MnCa5O6 in No. 12 by r2SCAN+U => electron density of states mass 1.6 m_e, effective density of conduction states at 300 K 5.1e+19 per cm³, distance to the next conduction band of its spin 0.65 eV, hole density of states mass 26 m_e, effective density of valence states at 300 K 3.4e+21 per cm³, distance to the next valence band of its spin 0.00 eV